Ni(acac)2 adsorbed on Ni/Si-terminated NiSi(111) precovered with 7.8 Ni per nm², 1.54 nm² cell, acac: acetylacetonate | rev-vdW-DF2 | nearest surface Si distance from adsorbate Ni 2.73 Å | shortest bond from adsorbate Ni to surface Ni 2.75 Å | nearest surface Ni distance from adsorbate C 2.08 Å | nearest surface Ni distance from adsorbate O 1.99 Å | longest C-C bond length in the adsorbate 1.50 Å | maximum Ni–O bond distance in the adsorbate 1.87 Å
NiCp(NO) adsorbed on Ni-terminated δ-Ni2Si(100) (axes b < a < c) precovered with 2.9 N(CH3)2 per nm², 1.05 nm² surface supercell | rev-vdW-DF2 (remark: the layer rearranges into a higher form than its reference, and a lower one may exist; an adsorbate's ring lies on the surface, and has nearly left its metal) | nearest surface Si distance from adsorbate Ni 2.30 Å | shortest bond from adsorbate Ni to surface Ni 2.54 Å | nearest surface Ni distance from adsorbate C 2.10 Å | nearest surface Ni distance from adsorbate N 1.83 Å | longest C-C bond length in the adsorbate 1.48 Å | length of the Ni–C bond in the adsorbed state 2.02 Å